compound	symmetry	theory	result
NiSiP2	R3m	r2SCAN	density of states within about 0.4 eV of the Fermi level 0.379 states/eV per atom; energy relative to the P-4m2 order 29.55 meV/atom
WMoIr2Co4	Amm2	optB88-vdW	net magnetic moment 0.16 μB/atom